Computed values

CaPt₂Zn₃ (P6/mmm) by r2SCAN -> imaginary part of the interband dielectric function at 0.5 eV 55, imaginary part of the interband dielectric function at 0.75 eV 31, imaginary part of the interband dielectric function at 1 eV 23, imaginary part of the interband dielectric function at 1.25 eV 22, imaginary part of the interband dielectric function at 1.5 eV 18, imaginary part of the interband dielectric function at 2 eV 6.2
HfVB₄ (P6/mmm) by r2SCAN -> magnitude of CQ(V) 0.482 MHz, V NQR frequency ν_NQR (highest line) 0.103 MHz, Vzz at the B nucleus 0.19 ×10²¹ V/m², boron electric field gradient (EFG) asymmetry parameter 0.00, magnitude of CQ(B) 0.189 MHz, B NQR frequency ν_NQR (highest line) 0.094 MHz
Ca₂Ge₂Bi (P4/mbm) by r2SCAN+rVV10 -> bare plasma frequency ωpl 3.79 eV, Fermi-surface rms average of vF 8.33 ×10⁵ m/s, figure of merit ρ0λ 29.5 ×10⁻¹⁶ Ω m², minimum plasma frequency 3.49 eV, largest principal plasma frequency 4.34 eV, resistivity × MFP along the best axis 20.0 ×10⁻¹⁶ Ω m²
Hf₆O (P3̄1m) by r2SCAN -> bulk resistivity times mean free path along the axis where the product is largest 31.6 ×10⁻¹⁶ Ω m²